Computed values

When monoclinic Hf0.25Zr0.75O2, space group P21/c, doped with yttrium (6.25% of cation sites) and containing 1.56% compensating oxygen vacancies (stress-free, one quasi-random Zr23Hf7Y2O63 cell) is calculated with r²SCAN+rVV10, the mean static permittivity (at fixed strain) is 18.7, the lowest principal static permittivity (at fixed strain) is 15.9, the middle principal static permittivity (at fixed strain) is 19.3 and the highest principal static permittivity (at fixed strain) is 20.9.

We ran DFT (PBEsol) on the band of the bend of CH bonded to two C (the 6th highest in wavenumber of 9 such; one mode per cell) at the reacting site after the step O-H* + SiPh(OMe)3 → O-SiPh(OMe)2* + MeOH on OH-terminated α-Al2O3(0001) with 15.3 bridging OH nm⁻² (1.4 nm² cell) (remark: not checked against measurements; the product may have lower forms; rough, from few k-points) and found that its infrared intensity (per cell, summed over both in-plane directions) is 3.0 km/mol.

We ran LAK ΔSCF on r²SCAN geometries on an O atom (neighbours In at 2.03 Å (which has 5 O), In at 2.07 Å (5 O), In at 2.10 Å (6 O); 2.58 Å from the defect) at an O vacancy with one H 4.6 Å away (charge +1; as H on metal; the missing O was bonded to 1 In and 3 Zn; the metals nearest to the vacant site are Zn at 1.9 Å, Zn at 2.3 Å, In at 2.6 Å, Zn at 2.9 Å and Ga at 3.2 Å) in a-InGaZnO4 cooled at a rate of 270 × 10¹² K/s (remark: not checked against measurements; a learned potential made the glass; includes a lasting rearrangement of the glass; without the cell's charged background, about 0.2 eV higher per unit of positive charge) and found that its core-level O 1s binding-energy shift (relative to its element's mean in the defect-free film) is -0.72 eV.

We ran r2SCAN meta-GGA on amorphous Ir45Ta55 with one Ta atom replaced by La (mean over sites) (remark: a learned potential made the glass) and found that its Bader charge of La is 0.91 e, its Bader volume of La is 18.5 Å³, its magnetic moment of La is 0 μB and its distance from La to its nearest atom is 2.72 Å.

We ran r²SCAN + harmonic transition-state theory on S migration by the interstitial mechanism in Ti5Si3 (P63/mcm) (in the fastest direction, along [001], under 1 bar each of H2S and H2, as if the solution stayed dilute and no compound formed) (remark: not checked against measurements; a lower path may have been missed; beyond the dilute limit, so only a formal value) and found that its log10 of the permeability in atoms/(m s) (100 °C) is 13.0, its log10 of the permeability in atoms/(m s) (400 °C) is 15.6 and its log10 of the permeability in atoms/(m s) (800 °C) is 17.0.

We ran rev-vdW-DF2 on r²SCAN+rVV10 geometries on the reaction Ge-Ge + HCl → Ge-Cl + H-Ge of one molecule with one Ge-Ge bond in GeSe in the amorphous state (at one 2.5 Å bond picked as typical, with the attacked Ge bonded to 3 Se and 1 Ge, and the leaving Ge to 4 Ge at angles of 82°, 107° and 112° to the bond) (remark: barely checked against measurements; a learned potential made the glass; other bonds change too; probably about 0.2 eV too low, to judge by coupled cluster on molecules) and found that its transition-state energy (relative to the free gas and the empty glass) is 1.52 eV and its activation barrier (from the molecule's lowest state beside the bond) is 0.93 eV.

When Al(C2H5)2Cl on Al-terminated Ni2Al3(10-11) is calculated with detailed balance with unit sticking on r²SCAN+rVV10//rev-vdW-DF2 (remark: the same calculation in rev-vdW-DF2 missed its lab check on binding energies), the log10 of the desorption rate constant in s⁻¹ (200 °C) is -2.6, the log10 of the desorption rate constant in s⁻¹ (300 °C) is 0.8 and the log10 of the desorption rate constant in s⁻¹ (400 °C) is 3.2.

When an O vacancy with added N near the interface of orthorhombic Hf0.5Zr0.5O2(100) on amorphous Al2O3 (0.0 Å into the amorphous Al2O3 from interface 1) is calculated with r2SCAN meta-GGA (remark: one site in one model; not checked against measurements), the binding energy (positive if bound) relative to a free N atom (charge +1 before and after) is 4.09 eV, the binding energy (positive if bound) relative to a free N atom (charge 0 before and after) is 6.38 eV, the binding energy (positive if bound) relative to a free N atom (charge -1 before and after) is 9.14 eV and the binding energy (positive if bound) relative to a free N atom (Fermi level at the CBM of orthorhombic Hf0.5Zr0.5O2) is 9.10 eV.

We ran r²SCAN+rVV10 on the reaction Sr-O + HF → Sr-F + H-O of one molecule with one Sr-O bond in SrTiO3 in the amorphous state (at one 2.54 Å bond picked for a low product, with the attacked Sr bonded to 7 O, and the leaving O to 1 Ti and 3 Sr at angles of 100°, 104° and 146° to the bond, in the product) (remark: a learned potential made the glass; other bonds change too; the molecule falls apart with no barrier; the attacked bond doesn't fully break) and found that its distance from the attacked Sr to the leaving O is 2.77 Å, its distance from the attacked Sr to the molecule's F is 2.48 Å, its distance from the molecule's F to the transferred H is 1.65 Å and its distance from the leaving O to the transferred H is 0.98 Å.

We ran LAK on r²SCAN geometries on an O atom (bonded to 1 In and 3 Zn; 3.11 Å from the defect) at an O vacancy (charge +2; the missing O was bonded to 2 In and 2 Zn; nearest metals In at 2.2 Å, Zn at 2.5 Å, Zn at 2.5 Å, Zn at 2.9 Å and Zn at 3.2 Å) in amorphous In-Ga-Zn oxide (In:Ga:Zn = 5:1:6) (remark: such values missed their lab check; a learned potential made the glass; includes a lasting rearrangement of the glass; the sign means little, as η is near 1) and found that its quadrupole coupling C_Q of ¹⁷O is 1.67 MHz.

When an extra Be atom in amorphous Ru80P20 (relaxed from the largest voids, mean over sites) is calculated with PBEsol on r²SCAN geometries (remark: the same calculation in r2SCAN missed its lab check; a learned potential made the glass; single hops understate the barrier to diffusion), the barrier of the easiest single hop is 1.23 eV.

When Ga on As's site next to Mg on Ga's site in zinc-blende GaAs (F-43m) (charge -1, atom: Mg with 3 As at 2.52 to 2.53 Å and 1 Ga at 2.93 Å, part of the defect) is calculated with HSE06 ΔSCF on r²SCAN geometries (remark: such values missed their lab check, which had only other elements; one k-point can split like atoms by about 0.3 eV; the frozen core may make Mg's shifts 10 to 20% too large), the core-level Mg 2p binding-energy shift (relative to Mg on Ga's site at charge -1) is 0.81 eV.

We ran ωB97X-D3(BJ) on the transition state of the gas-phase ligand metathesis of InHF2 with SiH4 yielding InH2F and SiH3F (singlet path) and found that its Si-F distance (forming bond) is 1.85 Å and its Si-F Mayer bond order (forming bond) is 0.58.

We ran ωB97M-V/SMD//B3LYP-D4 with no outer waters on the uncharged aqueous species [GeF(OH)(H2O)2] (seesaw, singlet) and found that its intrinsic atomic orbital charge on Ge is 0.92 e, its intrinsic atomic orbital charge on the F ligand is -0.64 e, its mean intrinsic atomic orbital charge per water ligand is 0.12 e, its intrinsic atomic orbital charge on the hydroxide ligand is -0.52 e and its intrinsic atomic orbital charge on the most positive H is 0.423 e.

When a substrate-free (10-11) slab of 6 cation planes cut from hexagonal La2O3 (space group P-3m1) (indexed on a 3.9 × 3.9 × 6.1 Å cell, 2×1 cell, with 3 HF taken up on each face per 55 Å² cell) is calculated with r²SCAN+rVV10 (remark: not checked against measurements), the spacing between cation layers 1 and 2 (counted from the surface, mean of both faces) is 3.120 Å, the spacing between cation layers 2 and 3 (counted from the surface, mean of both faces) is 2.901 Å and the spacing between cation layers 3 and 4 (counted from the surface, mean of both faces) is 3.000 Å.

We ran ωB97M-V/SMD//B3LYP-D4 on H3PO4-mediated Si–O bond scission in the SiO2 model cluster SiF3-OSiH3 in water (3 further explicit waters, etchant at 1 mol/L, associative path) (remark: this method missed its lab check) and found that its Gibbs energy of the product complex relative to the separated reactants (25 °C) is 25.7 kJ/mol.

We ran DD-RSH-CAM on an interstitial Fe atom (Fe_i) in Al7BN8 (No. 8) (an ordered alloy) (remark: a lower state may be missing; the carriers may be the host's own; a charge may not be stable; this method missed its lab check) and found that its lowest stable charge is -3 e.

When rock salt Al0.67Sc0.33N with Ca on 2.08% of the cation sites and Si on 2.08% of the cation sites (stress-free, one quasi-random Al30Sc16SiCaN48 cell) is calculated with r²SCAN+rVV10, the effective coordination number of Al is 5.8, the mean bond length of Al is 2.070 Å, the effective coordination number of Sc is 5.9, the mean bond length of Sc is 2.166 Å, the effective coordination number of Ca is 5.9 and the mean bond length of Ca is 2.239 Å.

We ran HSE06 hybrid DFT on an added P atom (bonded to 3 Si at 2.24 to 2.30 Å; 0.9 Å into the Si from the interface) at a Si dangling bond (backed by three Si, a model of the Pb1 centre) with P in place of the Si (charge 0; 0.9 Å into the Si from the interface) in a stack of Si(001)–Si4O5N2 interface (remark: one small model of the interface) and found that its intrinsic-atomic-orbital (IAO) charge of P (ground state) is -0.28 e.

When the reaction AlI* → Al* + I* on Al-terminated D023-ZrAl3(110) is calculated with optB88-vdW//rev-vdW-DF2 (remark: the same calculation in rev-vdW-DF2 missed its lab check), the activation barrier from the adsorbed reactant is 0.19 eV and the energy of the transition state relative to the gas-phase reactant is -1.75 eV.

When an isolated Ni adatom on strained Ti(0001) (in-plane εxx = εyy = −1.5%) is calculated with transition-state theory on RPBE with PBEsol's prefactor (remark: not checked against measurements; only a scale, as the barrier is under 3 kT), the rate per path of hopping in the easiest direction (400 °C) is 1.9e+11 s⁻¹.

When the ligand transfer F* + TiCl4 → Cl* + TiFCl3, which hands Cl to a top Hf atom (originally bonded to 6 F) on amorphous HfF4 (1.39 nm² cell) is calculated with ωB97M-V//r²SCAN+rVV10 (remark: not checked against measurements; one site of one small amorphous model), the energy of the most strongly bound state found (relative to the separated reactants) is -1.13 eV and the reaction energy (from the most strongly bound state found to the separated products) is 1.07 eV.

When an O atom (bonded to 2 In and 1 Zn; 2.97 Å from the defect) at an O vacancy (charge 0; the missing O was bonded to 2 Ga and 1 Zn; nearest metals Ga at 0.9 Å, Ga at 2.0 Å, Zn at 2.2 Å, Zn at 2.9 Å and Ga at 3.2 Å) in non-crystalline In–Ga–Zn oxide with [In]:[Ga]:[Zn] = 2:3:1 is calculated with LAK on r²SCAN geometries (remark: such values missed their lab check; a learned potential made the glass; includes a lasting rearrangement of the glass), the quadrupole coupling C_Q of ¹⁷O is 5.55 MHz.

We ran r2SCAN meta-GGA on vacancy-assisted In migration in Os (osmium) (No. 194) (on Os's site, paired with a vacancy of Os) and found that its Bader charge of In (in the lowest state) is 0.75 e, its magnetic moment of In (in the lowest state) is 0 μB, its relaxation volume (in the lowest state) is 0.8 Å³ and its shortest In-Os distance (in the lowest state) is 2.69 Å.

When wurtzite GaN with Zn on 8.33% of the cation sites and Zr on 8.33% of the cation sites ((0001) film at -2% biaxial strain, one quasi-random Ga40Zn4Zr4N48 cell, uniform polarization reversal through the layered hexagonal structure) is calculated with DFT (PBEsol) (remark: not checked against measurements), the switching barrier is 522.4 meV per formula unit, the energy of the reversed state relative to the start, with the dopants left in place is 2.1 meV per formula unit and the spontaneous polarization (half the charge switched along c) is 136.0 μC/cm².

When substitutional Mg on the B site (Mg_B) in BN (boron nitride) (No. 216) (in its lowest form at each charge) is calculated with DD-r²SCAN (remark: not checked against measurements), the lowest principal value of the elastic dipole (positive if it expands the crystal) (charge 0) is 22.0 eV, the middle principal value of the elastic dipole (positive if it expands the crystal) (charge 0) is 27.1 eV and the highest principal value of the elastic dipole (positive if it expands the crystal) (charge 0) is 27.1 eV.

We ran HSE06 hybrid DFT on a Mg–P defect pair (Mg_In–P_In) in cubic indium monophosphide (No. 216) (in its lowest form at each charge) and found that its lowest principal value of the elastic dipole (positive if it expands the crystal) (charge 0) is -9.5 eV, its middle principal value of the elastic dipole (positive if it expands the crystal) (charge 0) is -8.2 eV and its highest principal value of the elastic dipole (positive if it expands the crystal) (charge 0) is -0.5 eV.

When a surface O atom (bonded to H and Ta, and to Al of the adsorbate; 2.3 Å below the adsorbate-free surface's top heavy atom) beside the adsorbed product of the step O-H* + O-AlMe2* → (O)2AlMe* + CH4 (earlier: AlMe3 monomer binds at O-H and loses Me as CH4) on amorphous Ta2O5 with 4.7 OH per nm² (coverage 0.79 per nm²) is calculated with r²SCAN on r²SCAN+rVV10 geometries (remark: one small patch, and a learned potential made the glass; the surface is metastable, as it has a lower form; the product may have lower forms), the Bader charge of O (ground state) is -1.43 e and the Bader charge of O (with the core hole, counting its charge) is -0.89 e.

We ran HSE06 ΔSCF on r²SCAN+rVV10 geometries on an F atom (in F5Mo; bonded to Mo, and to In of the surface; F-Mo 1.93 Å, F-surface In 2.30 Å; one of 2 alike) of reacted MoF6 (split into F5MoO (with O from the slab, on In) and F (on In)) on bare bixbyite In2O3(111) (coverage 0.56 per nm²) (remark: its lab check passed, but had no case like this; other products may be lower; less sure, as electrons probably drifted into a level that the hole pulls down) and found that its core-level F 1s binding energy (from the vacuum level of the adsorbate-free surface, calibrated to one measured line) is 691.17 eV.

When a Ga atom (neighbours O at 1.74, 1.76 and 1.79 Å; nearest metal Zn at 3.02 Å; 2.45 Å from the defect) at an O vacancy (charge +2; the missing O was bonded to 1 Ga and 2 Zn; nearest metals Zn at 2.4 Å, Ga at 2.4 Å, Zn at 3.0 Å, Zn at 3.2 Å and Zn at 3.5 Å) in amorphous Ga-Zn oxide (Ga:Zn = 1:2) is calculated with r²SCAN ΔSCF (remark: not checked against measurements; a learned potential made the glass; without the cell's charged background, about 0.2 eV higher per unit of positive charge), the core-level Ga 2p binding-energy shift (relative to its element's mean in the defect-free film) is 0.70 eV.

We ran r2SCAN meta-GGA on a C–Sn defect pair (C_O–Sn_Ga) in beta-gallia (No. 12) (in its lowest form at each charge) (remark: not checked against measurements) and found that its lowest principal value of the elastic dipole (positive if it expands the crystal) (charge +1, Fermi level at the valence band top) is 0.2 eV, its middle principal value of the elastic dipole (positive if it expands the crystal) (charge +1, Fermi level at the valence band top) is 16.8 eV and its highest principal value of the elastic dipole (positive if it expands the crystal) (charge +1, Fermi level at the valence band top) is 17.7 eV.

We ran HSE06 ΔSCF on r²SCAN+rVV10 geometries on a C atom (in C12H21O5Ti; bonded to 3 C and Ti; C-C 1.38 to 1.52 Å, C-Ti 2.65 Å; one of 2 alike) of the adsorbed product of the step O-Ti(C5Me5)(OMe)2* + O3 → O-Ti(OMe)2(C5Me5O3)* (earlier: Ti(C5Me5)(OMe)3 binds at O-H and loses OMe as MeOH) on α-cristobalite SiO2(101) surface with 4.9 single silanol groups per nm² (coverage 0.61 per nm²) (remark: not checked against measurements; the product may have lower forms) and found that its core-level C 1s binding-energy shift (relative to C bonded to 3 C and Ti in gaseous Ti(C5Me5)(OMe)3) is 0.42 eV.